1. VRu4Ge3 (I4/mmm), (100) surface, 6.3 Å film: DFT (r2SCAN) specific surface energy 1.46 J/m^2
2. HfTaGe (P4/nmm), (001) surface, 7.4 Å film: optB88-vdW (remark: doubtful: it includes the strain energy of another functional's geometry) specific surface energy 2.30 J/m^2